Computed values

C7H7BrN2S in P-1 by r2SCAN+rVV10 → number of electrons in occupied 3p states per S atom 4.4, occupied S 3p band center relative to the valence band maximum -1.17 eV, number of electrons in occupied 4p states per Br atom 5.0, occupied Br 4p band center relative to the valence band maximum -2.67 eV
Mg3Rh2Si in Fd-3m by r2SCAN → number of electrons in occupied 4d states per Rh atom 8.7, centroid of the occupied Rh 4d PDOS (E_F = 0) -2.77 eV, number of electrons in occupied 3p states per Si atom 3.1, centroid of the occupied Si 3p PDOS (E_F = 0) -4.35 eV
RbMo3Te3 in P63/m by r2SCAN+rVV10 → number of electrons in occupied 5p states per Te atom 4.5, centroid of the occupied Te 5p PDOS (E_F = 0) -3.51 eV
CaCm(PO4)2 in P-1 by r2SCAN → number of electrons in occupied 2p states per O atom 5.0, centroid of the occupied O 2p PDOS (E_F = 0) -2.73 eV
BaCeSn2S6 in Pmc21 by r2SCAN → number of electrons in occupied 5p states per Ba atom 6.0, centroid of the occupied Ba 5p PDOS (E_F = 0) -13.34 eV, number of electrons in occupied 5d states per Ce atom 1.8, number of electrons in occupied 4f states per Ce atom 1.2, centroid of the occupied Ce 4f PDOS (E_F = 0) -0.45 eV, number of electrons in occupied 5s states per Sn atom 1.4
C4H12Co2N2O8P2 in P-1 by r2SCAN+U+rVV10 → number of electrons in occupied 2p states per N atom 3.4, occupied N 2p band center relative to the valence band maximum -7.35 eV, number of electrons in occupied 1s states per H atom 0.6, occupied H 1s band center relative to the valence band maximum -6.18 eV, number of electrons in occupied 3d states per Co atom 7.2, occupied Co 3d band center relative to the valence band maximum -2.33 eV
RbCr5S8 in C2/m by r2SCAN → number of electrons in occupied 4p states per Rb atom 6.0, occupied Rb 4p band center relative to the valence band maximum -11.00 eV, number of electrons in occupied 3d states per Cr atom 4.7, occupied Cr 3d band center relative to the valence band maximum -2.28 eV, number of electrons in occupied 3p states per S atom 4.7, occupied S 3p band center relative to the valence band maximum -3.04 eV
Ho2Te5O13 in P-1 by r2SCAN+rVV10 → number of electrons in occupied 2p states per O atom 5.0, occupied O 2p band center relative to the valence band maximum -2.70 eV
Ba2CaInTe5 in Cmc21 by r2SCAN+rVV10 → number of electrons in occupied 5p states per Ba atom 6.0, centroid of the occupied Ba 5p PDOS (E_F = 0) -12.60 eV, number of electrons in occupied 5s states per In atom 1.1, centroid of the occupied In 5s PDOS (E_F = 0) -5.71 eV, number of electrons in occupied 5p states per In atom 1.8, number of electrons in occupied 5s states per Te atom 1.8
Pd2Si in R-3m by r2SCAN → number of electrons in occupied 4d states per Pd atom 9.3, centroid of the occupied Pd 4d PDOS (E_F = 0) -3.87 eV, number of electrons in occupied 3p states per Si atom 2.7, centroid of the occupied Si 3p PDOS (E_F = 0) -4.60 eV
C15H10N4O2 in P-1 by r2SCAN+rVV10 → number of electrons in occupied 2p states per N atom 3.3, occupied N 2p band center relative to the valence band maximum -4.86 eV
LaIrIn2 in Cmcm by r2SCAN → number of electrons in occupied 5d states per La atom 2.1, centroid of the occupied La 5d PDOS (E_F = 0) -2.88 eV, number of electrons in occupied 4f states per La atom 0.2, centroid of the occupied La 4f PDOS (E_F = 0) -1.83 eV, number of electrons in occupied 5d states per Ir atom 8.1, centroid of the occupied Ir 5d PDOS (E_F = 0) -2.54 eV
C14H24Br3CoN4 in P-1 by r2SCAN+rVV10 → number of electrons in occupied 2p states per C atom 2.8, occupied C 2p band center relative to the valence band maximum -5.54 eV, number of electrons in occupied 4p states per Br atom 5.5, occupied Br 4p band center relative to the valence band maximum -1.12 eV
Ba3NiZn3 in C2/m by r2SCAN → number of electrons in occupied 5p states per Ba atom 6.0, centroid of the occupied Ba 5p PDOS (E_F = 0) -14.19 eV, number of electrons in occupied 3d states per Ni atom 9.2, centroid of the occupied Ni 3d PDOS (E_F = 0) -1.44 eV, number of electrons in occupied 3d states per Zn atom 10, centroid of the occupied Zn 3d PDOS (E_F = 0) -7.32 eV
ScPd4Ag in C2/m by r2SCAN → number of electrons in occupied 3d states per Sc atom 1.6, centroid of the occupied Sc 3d PDOS (E_F = 0) -2.68 eV, number of electrons in occupied 4d states per Pd atom 9.4, centroid of the occupied Pd 4d PDOS (E_F = 0) -2.57 eV, number of electrons in occupied 4d states per Ag atom 9.8, centroid of the occupied Ag 4d PDOS (E_F = 0) -4.86 eV
AgPdF4 in I4/mcm by r2SCAN → number of electrons in occupied 4d states per Ag atom 9.8, centroid of the occupied Ag 4d PDOS (E_F = 0) -1.01 eV, number of electrons in occupied 4d states per Pd atom 8.0, centroid of the occupied Pd 4d PDOS (E_F = 0) -2.90 eV, number of electrons in occupied 2p states per F atom 5.6, centroid of the occupied F 2p PDOS (E_F = 0) -4.28 eV
Ac2AgO4 in I4/mmm by r2SCAN → number of electrons in occupied 4d states per Ag atom 9.4, centroid of the occupied Ag 4d PDOS (E_F = 0) -4.10 eV, number of electrons in occupied 6d states per Ac atom 1.1, centroid of the occupied Ac 6d PDOS (E_F = 0) -2.31 eV, number of electrons in occupied 5f states per Ac atom 0.4, centroid of the occupied Ac 5f PDOS (E_F = 0) -1.73 eV
BaLa2MnN4 in Cmcm by r2SCAN → number of electrons in occupied 3d states per Mn atom 5.1, centroid of the occupied Mn 3d PDOS (E_F = 0) -3.70 eV, number of electrons in occupied 2p states per N atom 4.1, centroid of the occupied N 2p PDOS (E_F = 0) -2.88 eV
Sn2Sb2Te5 in P-3m1 by r2SCAN+rVV10 → number of electrons in occupied 5s states per Sn atom 1.8, centroid of the occupied Sn 5s PDOS (E_F = 0) -6.53 eV, number of electrons in occupied 5p states per Sn atom 2.1, number of electrons in occupied 5s states per Sb atom 1.9, centroid of the occupied Sb 5s PDOS (E_F = 0) -9.42 eV, number of electrons in occupied 5p states per Sb atom 2.8
La3Mg2Al in P4/mmm by r2SCAN → number of electrons in occupied 5d states per La atom 2.6, centroid of the occupied La 5d PDOS (E_F = 0) -1.32 eV, number of electrons in occupied 4f states per La atom 0.1, centroid of the occupied La 4f PDOS (E_F = 0) -0.78 eV, number of electrons in occupied 3p states per Al atom 2.0, centroid of the occupied Al 3p PDOS (E_F = 0) -1.50 eV
La3AgAl3Sn2 in P-62m by r2SCAN → number of electrons in occupied 5d states per La atom 2.2, centroid of the occupied La 5d PDOS (E_F = 0) -2.11 eV, number of electrons in occupied 4f states per La atom 0.1, centroid of the occupied La 4f PDOS (E_F = 0) -1.55 eV, number of electrons in occupied 4d states per Ag atom 9.7, centroid of the occupied Ag 4d PDOS (E_F = 0) -5.64 eV
Nb2Cr4Zn3C3 in C2/c by r2SCAN → number of electrons in occupied 4d states per Nb atom 4.2, centroid of the occupied Nb 4d PDOS (E_F = 0) -3.06 eV, number of electrons in occupied 3d states per Cr atom 5.2, centroid of the occupied Cr 3d PDOS (E_F = 0) -2.55 eV, number of electrons in occupied 3d states per Zn atom 9.9, centroid of the occupied Zn 3d PDOS (E_F = 0) -7.28 eV
FePt2Cu in R-3m by r2SCAN → number of electrons in occupied 3d states per Fe atom 6.6, centroid of the occupied Fe 3d PDOS (E_F = 0) -3.32 eV, number of electrons in occupied 5d states per Pt atom 9.0, centroid of the occupied Pt 5d PDOS (E_F = 0) -3.84 eV, number of electrons in occupied 3d states per Cu atom 9.8, centroid of the occupied Cu 3d PDOS (E_F = 0) -2.55 eV
C15H12F3N3 in P-1 by r2SCAN+rVV10 → number of electrons in occupied 2p states per C atom 2.7, occupied C 2p band center relative to the valence band maximum -5.08 eV, number of electrons in occupied 1s states per H atom 0.7, occupied H 1s band center relative to the valence band maximum -5.51 eV, number of electrons in occupied 2p states per N atom 3.3, occupied N 2p band center relative to the valence band maximum -4.73 eV